Simulation summary

monoclinic C2O7S (space group C2, monoclinic) by r2SCAN+rVV10 -> net moment 0.00 μB per atom